At the MACE-MPA-0 (machine-learned potential) level, ordered Ge0.4Si0.6 (R3m) (-1.2% biaxial strain in the (0001) plane) shows a volume of 21.1 Å³ per atom.

At the MACE-MPA-0 (machine-learned potential) level, LuVHg (Fmm2) (-1% biaxial strain in the (010) plane) shows a volume of 20.7 Å³ per atom.